Computed values

When a substrate-free alpha-Al2O3 film (R-3c corundum) with (0001) orientation and 12 layers of cations (indexing cell: 4.8 × 4.8 × 13.0 Å, adsorbates: none) is calculated with r2SCAN+rVV10 (remark: not checked against measurements), the mean bond length of O bound to 3 cations (at the surface) is 1.79 Å and the mean Bader charge of O bound to 3 cations (at the surface) is -1.65 e.

When a freestanding HfO2 membrane with (-111) faces and 5 cation layers, derived from the monoclinic P21/c polymorph (double-sided H2O adsorption, 1 per side per 44 Å² cell) is calculated with r2SCAN+rVV10 (remark: not checked against measurements), the mean bond length of O bound to 3 cations (at the surface) is 2.12 Å, the mean Bader charge of O bound to 3 cations (at the surface) is -1.31 e, the mean bond length of O bound to 4 cations (at the surface) is 2.18 Å, the mean Bader charge of O bound to 4 cations (at the surface) is -1.34 e, the mean bond length of OH bound to 2 cations (at the surface) is 2.22 Å and the mean Bader charge of OH bound to 2 cations (at the surface) is -0.69 e.

When a free-standing (011) slab of polar orthorhombic (Pca21) ZrO2 with 8 cation layers (polar axis [001], coverage of 3 H2O per 38 Å² on each face, with 1 H⁺ per 38 Å² shifted from the positive face to the negative face) is calculated with r2SCAN+rVV10 (remark: not checked against measurements), the mean bond length of O bound to 3 cations (at the polarization's negative face) is 2.11 Å, the mean Bader charge of O bound to 3 cations (at the polarization's negative face) is -1.32 e, the mean bond length of OH bound to 1 cation (at the polarization's negative face) is 2.09 Å, the mean Bader charge of OH bound to 1 cation (at the polarization's negative face) is -0.68 e, the mean bond length of OH bound to 2 cations (at the polarization's negative face) is 2.22 Å and the mean Bader charge of OH bound to 2 cations (at the polarization's negative face) is -0.72 e.

We ran r2SCAN+rVV10 on a free-standing (101) film of 8 cation layers cut from polar orthorhombic (Pca21) Hf0.5Zr0.5O2 (polar axis c, Hf and Zr in alternate planes, with 1 H2O taken up on each face per 37 Å² cell) (remark: not checked against measurements; it may have no barrier to the lower form; only metastable) and found that its mean bond length of O bound to 3 cations (at the polarization's positive face) is 2.12 Å, its mean Bader charge of O bound to 3 cations (at the polarization's positive face) is -1.31 e, its mean bond length of OH bound to 1 cation (at the polarization's positive face) is 2.01 Å, its mean Bader charge of OH bound to 1 cation (at the polarization's positive face) is -0.68 e, its mean bond length of OH bound to 2 cations (at the polarization's positive face) is 2.20 Å and its mean Bader charge of OH bound to 2 cations (at the polarization's positive face) is -0.70 e.

We ran r2SCAN+rVV10 on a free-standing slab model of the anatase (I41/amd) TiO2 (100) surface containing 8 cation layers (2×1 in-plane cell, uptake of 4 HCl per face per 72 Å²) (remark: not checked against measurements) and found that its mean bond length of O bound to 3 cations (at the surface) is 1.96 Å, its mean Bader charge of O bound to 3 cations (at the surface) is -1.17 e, its mean bond length of OH bound to 2 cations (at the surface) is 1.99 Å, its mean Bader charge of OH bound to 2 cations (at the surface) is -0.60 e, its mean bond length of H2O bound to 1 cation (at the surface) is 2.14 Å and its mean Bader charge of H2O bound to 1 cation (at the surface) is 0.05 e.

We ran r2SCAN+rVV10 on an unsupported (100) slab of rutile SnO2 (space group P42/mnm) containing 6 cation layers (2×1 cell, with 1 × (O replaced by 2 F) on each face per 30 Å² cell) (remark: not checked against measurements) and found that its mean bond length of O bound to 3 cations (at the surface) is 2.07 Å and its mean Bader charge of O bound to 3 cations (at the surface) is -1.28 e.

We ran r2SCAN+rVV10 on a (0001)-cut slab of B4 (wurtzite, P63mc) AlN with 6 cationic layers and vacuum on both sides (2×2 cell, adsorbates: OH⁻ (positive face) and H⁺ (negative face), coverage 3 per 33 Å² on each face) (remark: not checked against measurements) and found that its mean bond length of O bound to 3 cations (at the polarization's positive face) is 1.90 Å and its mean Bader charge of O bound to 3 cations (at the polarization's positive face) is -1.69 e.

When a free-standing (0001) film of 4 cation layers cut from hexagonal (P-3m1) La2O3 (indexing cell: 3.9 × 3.9 × 6.1 Å, adsorbates: none) is calculated with r2SCAN+rVV10 (remark: not checked against measurements), the mean bond length of O bound to 3 cations (at the surface) is 2.35 Å and the mean Bader charge of O bound to 3 cations (at the surface) is -1.37 e.

When a (11-20)-cut slab of B4 (wurtzite, P63mc) ZnO with 3 cationic layers and vacuum on both sides (no adsorbates) is calculated with r2SCAN+rVV10 (remark: not checked against measurements), the mean bond length of O bound to 3 cations (at the surface) is 1.90 Å and the mean Bader charge of O bound to 3 cations (at the surface) is -1.22 e.

We ran r2SCAN+rVV10 on a free-standing β-Ga2O3 (-201) slab (C2/m phase) with 6 cation layers (clean surfaces, biaxial strain ε = +2%, indices of the 12.2 × 3.0 × 5.8 Å bulk cell) (remark: not checked against measurements) and found that its mean bond length of O bound to 3 cations (at the surface) is 1.90 Å, its mean Bader charge of O bound to 3 cations (at the surface) is -1.26 e, its mean bond length of O bound to 4 cations (at the surface) is 2.06 Å and its mean Bader charge of O bound to 4 cations (at the surface) is -1.31 e.

When a freestanding (110) film of cubic-phase CeO2 (fluorite, space group Fm-3m) with a thickness of 8 cation layers (in-plane cell optimized, areas taken as A_0 (as cut), no surface passivation) is calculated with r2SCAN+rVV10 (remark: not checked against measurements), the mean bond length of O bound to 3 cations (at the surface) is 2.30 Å and the mean Bader charge of O bound to 3 cations (at the surface) is -1.16 e.